DFT results

We ran PBE+D3(BJ) on a sheet of MgSn5O6 (Pm) (1 layer) and found that its average distance from each atom to its closest neighbor is 2.150 Å, its thickness excluding van der Waals radii is 2.557 Å, its a-axis lattice constant is 3.725 Å and its length of lattice vector b is 11.82 Å. When a free-standing 2D crystal of In4SSe3 is calculated with PBEsol+D3(BJ) (remark: doubtful), the electron affinity χ is 4.3 eV. We ran r2SCAN on the (11-20) surface of SnGe4SeTe4 (R3m) (6.3 Å film) and found that its electron affinity χ is 4.3 eV. We ran PBE0@PBE on a (11-20) slab of MgO2Zn (R-3m, rhombohedral) (film 9.1 angstroms in thickness) and found that its electron affinity χ is 3.1 eV. When stishovite (SiO2) (P42/mnm) is calculated with PBE, the a-axis lattice constant is 4.238 Å and the cell length c is 2.691 Å. Experiment gives it a = 4.179, c = 2.665 Å (stishovite, 298 K, X-ray diffraction). When the neutral copper interstitial (Cu(i)) in Al4Ga3P7 (R3m, rhombohedral) (cell size N_atoms = 42) is calculated with PBEsol, the maximum host-atom displacement is 0.076 Å. We ran PBEsol on a neutral nitrogen vacancy (VN) (next to 6 Sc) in InN6Sc5 (C2/m, monoclinic) (36-atom host supercell, chemical potentials taken from the elemental phases) and found that its defect formation enthalpy ΔHf is 3.8 eV. When a (11-20) slab of AgCo (P-6m2, hexagonal) (film 5.3 angstroms in thickness) is calculated with PBE, the electronic DOS in a window of about ±0.2 eV centered on the Fermi energy is 1.028 states/eV per atom and the highest spin magnetic moment among all atomic sites is 1.839 μB.